DFT results

With DFT (r2SCAN), we obtain for a Be dopant on a Ga site paired with a N monovacancy in alpha-GaN (charge 0) (remark: such values missed their lab check, which had only other elements) an initial-state Ga 2p binding-energy shift from the perfect crystal (mean over 3 atoms 2.5 Å from the defect's centre) of 0.47 eV and an initial-state Ga 2p binding-energy shift from the perfect crystal (mean over 3 atoms 3.8 Å from the defect's centre) of -0.02 eV. With DFT (r2SCAN), we obtain for a Be dopant on a Ga site paired with a Sn dopant on a Ga site in β-Ga2O3 [C2/m] (charge 0, on the Ga site with 4 O at 1.84 to 1.87 Å and the Ga site with 6 O at 1.94 to 2.08 Å) (remark: such values missed their lab check, which had only other elements) an initial-state Ga 2p binding-energy shift from the perfect crystal (mean over 2 atoms 2.9 Å from the defect's centre) of 0.06 eV, an initial-state Ga 2p binding-energy shift from the perfect crystal (mean over 2 atoms 3.3 Å from the defect's centre) of -0.15 eV and an initial-state Ga 2p binding-energy shift from the perfect crystal (one atom 3.6 Å from the defect's centre) of 0.18 eV.